Calculated properties

[r²SCAN] VAl3 (I4/mmm), D022 structure, in tension along [110], other stresses relaxed (remark: this method missed its lab check): tensile σ_ideal (first true-stress peak) = 25.5 GPa, theoretical strength as a fraction of the modulus of elasticity E = 0.081
[HSE] monoclinic HfO2 (P21/c), S on O's site next to Sn on Hf's site, charge -1, spin 1/2, on the O site with 3 Hf at a mean 2.08 Å, about C1 symmetry, nucleus: Hf with 7 O at 2.06 to 2.20 Å, 3.88 Å from the atom with the most spin (remark: this charge is never the stable one; the isotropic part lacks core polarization): hafnium-177 hyperfine interaction tensor eigenvalue closest to zero = 10.4 MHz, ¹⁷⁷Hf principal hyperfine coupling constant (middle by magnitude) = 11.0 MHz, ¹⁷⁷Hf HFC principal value Aii (greatest in magnitude) = 13.7 MHz
[LAK ΔSCF on r2SCAN geometries] amorphous In2O3 (a-In2O3), O atom (neighbours In at 2.15 Å (which has 5 O), In at 2.16 Å (6 O), In at 2.25 Å (4 O), In at 2.34 Å (5 O); 2.33 Å from the defect) at an O vacancy (charge 0; the missing O was bonded to 4 In; nearest metals In at 1.7 Å, In at 2.2 Å, In at 2.3 Å, In at 2.6 Å and In at 3.8 Å) (remark: not checked against measurements; a learned potential made the glass; it may ionize in a larger cell; includes a lasting rearrangement of the glass): core-electron binding energy shift ΔCEBE of O 1s from the O mean in the defect-free film = 0.12 eV
[PBEsol on r2SCAN geometries] NbN (P-6m2), Ni migration by the vacancy mechanism, on Nb's site, paired with a vacancy of Nb (remark: the same calculation in r2SCAN missed its lab check): activation energy for diffusion with a frozen-in vacancy concentration = 2.30 eV
[HSE06-D3(BJ)//r2SCAN+rVV10] bare MgO(100), etch step COF2(g) → COF (on 1 Mg and 1 O) + F (on 2 Mg), with the surface's Mg-O parted (COF2 breaking its C-F bond), 1.41 nm² cell (remark: the saddle covers only a later part of the step; the saddle may be that of another motion): calculated thin-slab energy gap at the reaction saddle point, taking surface states into account = 4.77 eV
[LAK on r2SCAN geometries] non-crystalline In–Ga–Zn oxide with [In]:[Ga]:[Zn] = 2:1:3, O atom (bonded to 2 In and 2 Zn at 1.97 to 2.19 Å), sample 7, generated by quenching, no defect introduced (remark: such values missed their lab check; a learned potential made the glass): ¹⁷O NMR quadrupolar coupling parameter C_Q = -2.49 MHz
[r2SCAN+rVV10] hydroxylated α-Al2O3(0001) surface with 15.3 bridging OH groups per nm², band of the Mo-Cl stretch of Cl bonded to Mo (3 modes per cell) at the reacting site after the step O-H* + MoCl5 → O-MoCl4* + HCl, 1.4 nm² surface cell (remark: not checked against measurements; the product may have lower forms; less sure, as it couples to atoms that were held): out-of-plane IR intensity per cell = 29 km/mol
[rev-vdW-DF2] a layer of atomic F on the Si/Ti-terminated Ti5Si3(0001) surface, 10.4 F atoms/nm² (remark: this method missed its lab check on pure metals; metastable, as a structure with one of the layer's atoms under the surface lies lower): reaction energy per F atom for HF(g) → F* + ½ H2(g), negative if exothermic = -1.44 eV
[r2SCAN on HSE06 geometries] β-Ga2O3 (C2/m), Fe on Ga's site next to Li on Ga's site, charge 0, spin 5/2, on the Ga site with 4 O at a mean 1.84 Å and the Ga site with 6 O at a mean 2.00 Å, about C1 symmetry, nucleus: O with 1 Fe at 1.73 Å, 1 Ga at 1.87 Å and 1 Li at 1.96 Å, 1.73 Å from the atom with the most spin (remark: in a test radical the isotropic part was over 25% off the all-electron value): ¹⁷O isotropic hyperfine coupling constant = -7.63 MHz, axial component of the ¹⁷O hyperfine tensor, (A∥ − A_iso)/2 = 5.79 MHz
[HSE06-D3(BJ)//r2SCAN+rVV10 with a CCSD(T) cluster correction] β-Si3N4(0001) terminated with 6.0 NH2 and 6.0 NH groups per nm², reaction Si-N-H* + AlMe3 → Si-N-AlMe2* + CH4 (next cycle's ligand exchange; following N-H* + SiCl4 → N-SiCl3* + HCl and then N-SiCl3* + NH3 → N-SiCl2(NH2)* + HCl and then N-SiCl2(NH2)* + NH3 → N-SiCl(NH2)2* + HCl and then N-SiCl(NH2)2* + NH3 → N-Si(NH2)3* + HCl; the grafted Si is bonded to one NH of the surface), cell area 1.50 nm² (remark: r2SCAN+rVV10 missed its lab check on barriers): activation energy from the adsorbed state = 1.41 eV, relative energy of the TS (separated reactants = 0) = -0.20 eV, transition-state energy relative to the adsorbed products = 2.07 eV
[HSE] polar orthorhombic Hf0.5Zr0.5O2 (space group Pca2_1) with 3.12% of the cations replaced by Sr and 6.25% by Ta, stress-free, Zr15Hf14Ta2SrO64 SQS supercell, one configuration (remark: not checked against measurements): average ion-clamped dielectric constant ε∞ = 4.57
[ωB97M-V//ωB97X-D3(BJ)] gas-phase protolysis Cu(iPr-amd) + (CH3)3CNH2 → Cu((CH3)3CNH) + HiPr-amd, HiPr-amd: N,N'-diisopropylacetamidine, iPr-amd: N,N'-diisopropylacetamidinate (remark: this method missed its lab check on activation energies; the saddle lies below the separated products): enthalpy barrier at 298 K with respect to the free reactants on the singlet potential energy surface = -82.0 kJ/mol